A neutral O vacancy (5-fold site) in CoBa₂O₄ (Pnma) (28-atom cell) was studied in DFT-PBEsol (remark: not the ground state; doubtful), where its computed largest energy gap near the Fermi level equals 0.356 eV. Within DFT (LDA), pre-perovskite PbTiO3 (I4/m) is found to have a computed largest energy gap near the Fermi level of 2.309 eV and a computed energy gap between occupied and unoccupied states of 2.309 eV.